DFT results

compound  symmetry  case  theory  result
Sr4SbTe2Cl  No. 139  -1.2% (100) biaxial strain  TM  E_strained − E_unstrained 3.053 meV atom⁻¹; average in-plane stress (tensile positive) -1.119 GPa
TlKI2  No. 160  +4.5% strain applied along the [11-20] axis  PET-OMat-S (machine-learned potential)  E_strained − E_unstrained 2.936 meV atom⁻¹; tension-positive uniaxial stress 0.447 GPa
Hg3CdMgS5  No. 160  biaxially strained by -4.5% in the (10-10) plane, cell otherwise fixed  PET-MAD-S 1.6 (machine-learned potential)  E_strained − E_unstrained 41.90 meV atom⁻¹; average in-plane stress (tensile positive) -6.391 GPa
GaIn5Se3S3  No. 156  +2.25% (0001) biaxial strain  PET-OMAD-S+D3(BJ) (machine-learned potential)  E_strained − E_unstrained 7.081 meV atom⁻¹; average in-plane stress (tensile positive) 1.932 GPa
ScGaN2  P3m1  -3% uniaxial strain along [1-100]  LDA  E_strained − E_unstrained 6.463 meV atom⁻¹; tension-positive uniaxial stress -5.428 GPa
δ-Ni2Al3  -  shear strain of +2.25% between the [0001] and [11-20] directions  MACE-MPA-0 (machine-learned potential)  E_strained − E_unstrained 1.926 meV atom⁻¹; shear stress σ_s 1.975 GPa
Al2GaN3  No. 164  shear strain of +1.2% between the [0001] and [1-100] directions  rMS-RPBEl  E_strained − E_unstrained 0.619 meV atom⁻¹; shear stress σ_s 1.726 GPa
cadmoselite (CdSe)  -  -1% (11-20) biaxial strain  PBEsol+D3(BJ)  E_strained − E_unstrained 1.186 meV atom⁻¹; average in-plane stress (tensile positive) -0.636 GPa
InCdLiSe3  No. 8  +1.2% (001) biaxial strain  r²SCAN  E_strained − E_unstrained 1.298 meV atom⁻¹; average in-plane stress (tensile positive) 0.633 GPa
trigonal Se  -  +1% strain applied along the [0001] axis  rev-vdW-DF2  E_strained − E_unstrained 0.482 meV atom⁻¹; tension-positive uniaxial stress 0.604 GPa
cotunnite HfO2  -  -3% strain applied along the [010] axis  PBEsol  E_strained − E_unstrained 8.312 meV atom⁻¹; tension-positive uniaxial stress -9.219 GPa
AgYSeS  No. 156  -0.5% (0001) biaxial strain  MS-B86bl  E_strained − E_unstrained 0.466 meV atom⁻¹; average in-plane stress (tensile positive) -0.505 GPa